| compound | symmetry | method | remark | energy difference ΔE vs. the rock salt (B1) structure [meV/atom] |
|---|---|---|---|---|
| h-BN-type magnesium monoxide | - | LDA | - | 78.37 |
| gamma-germanium(II) telluride | - | LDA | doubtful | 0.22 |
| titanium(IV) carbide | P6₃/mmc, #194 | GFN1-xTB (tight binding) | - | 189.7 |
| scandium(III) nitride | P6₃/mmc, #194 | WC | - | 350.4 |
| LiCl | P63mc | WC | - | 25.82 |
| lead monoselenide | Cmcm, #63 | rev-vdW-DF2 | - | 44.65 |
| copper monochloride | P4/nmm, #129 | optB88-vdW | doubtful: it relaxed to a cell whose proportions differ from the given one's by over 8% | -66.25 |
| GeS | F-43m | RPBE | doubtful: it includes the strain energy of another functional's geometry | 207.1 |